Q: What does DFT-PBEsol give for Li2IrIn (No. 216)?
A: The bulk elastic modulus is 92 GPa.

Q: What does DFT (LDA) give for Ta2Te (No. 129)?
A: The bulk elastic modulus is 77 GPa.

Q: What does DFT-r2SCAN give for Pt3In4 (No. 166)?
A: The bulk elastic modulus is 113 GPa.

Task: estimate the DFT-r2SCAN result for Mg2Ag3 (No. 139).
Answer: bulk elastic modulus 76 GPa

Task: estimate the DFT-r2SCAN result for Sc6SeS3 (P21/m).
Answer: bulk elastic modulus 87 GPa

Task: estimate the DFT-r2SCAN result for Y4AlSe2 (No. 166).
Answer: bulk elastic modulus 64 GPa

Q: What does r²SCAN+rVV10 give for CuC6O4N6H4 (P21/c)?
A: The bulk elastic modulus is 25 GPa.

Q: What does r²SCAN+U give for PbMn15O4F24 (No. 8)?
A: The bulk elastic modulus is 102 GPa.

Q: What does r²SCAN+rVV10 give for NaAsS2 (R-3)?
A: The bulk elastic modulus is 18 GPa.

Task: estimate the r²SCAN+rVV10 result for ordered K1.75Na0.25PbCl4 (No. 8).
Answer: bulk elastic modulus 21 GPa

Task: estimate the r²SCAN+rVV10 result for monoclinic GeAs (No. 12).
Answer: bulk elastic modulus 34 GPa

Task: estimate the r²SCAN+rVV10 result for Nd2NiSb4 (No. 115).
Answer: bulk elastic modulus 75 GPa

Task: estimate the DFT-PBEsol result for SrAuIn (No. 62).
Answer: bulk elastic modulus 57 GPa

Task: estimate the DFT-r2SCAN result for Ti3Ta2C4 (No. 12).
Answer: bulk elastic modulus 234 GPa

Task: estimate the DFT-r2SCAN result for BiMo6Se8 (No. 148).
Answer: bulk elastic modulus 74 GPa

Task: estimate the DFT-r2SCAN result for LaPO (No. 63).
Answer: bulk elastic modulus 81 GPa

Task: estimate the DFT-PBEsol result for Nb2CH2 (No. 164).
Answer: bulk elastic modulus 226 GPa

Q: What does DFT-r2SCAN give for Y6As5Se (C2/m)?
A: The bulk elastic modulus is 82 GPa.

Q: What does r²SCAN+rVV10 give for Cs2GeCl6 (No. 225)?
A: The bulk elastic modulus is 16 GPa.

Q: What does DFT-r2SCAN give for Pd3Sb2P (No. 36)?
A: The bulk elastic modulus is 116 GPa.

Q: What does DFT-r2SCAN give for La2Te4O11 (No. 15)?
A: The bulk elastic modulus is 49 GPa.

Task: estimate the DFT-r2SCAN result for Y6RuZn5 (No. 65).
Answer: bulk elastic modulus 72 GPa

Q: What does r²SCAN+rVV10 give for Hf3Ni4As4 (Immm)?
A: The bulk elastic modulus is 170 GPa.

Task: estimate the DFT-r2SCAN result for Sc5O7 (No. 12).
Answer: bulk elastic modulus 193 GPa

Task: estimate the DFT-r2SCAN result for Fe5CoGa6 (No. 65).
Answer: bulk elastic modulus 143 GPa

Q: What does DFT-r2SCAN give for TbPd3Au2 (No. 65)?
A: The bulk elastic modulus is 144 GPa.

Task: estimate the DFT-PBEsol result for Sc3O (No. 182).
Answer: bulk elastic modulus 90 GPa

Q: What does DFT-r2SCAN give for Sc5Te6 (No. 12)?
A: The bulk elastic modulus is 54 GPa.

Task: estimate the DFT-r2SCAN result for ZrTi5N6 (No. 12).
Answer: bulk elastic modulus 284 GPa

Q: What does DFT-r2SCAN give for Mg17Al11Si (No. 8)?
A: The bulk elastic modulus is 54 GPa.

Task: estimate the DFT-r2SCAN result for NbRh (No. 123).
Answer: bulk elastic modulus 237 GPa

Task: estimate the DFT-r2SCAN result for VPd6Cd (No. 123).
Answer: bulk elastic modulus 167 GPa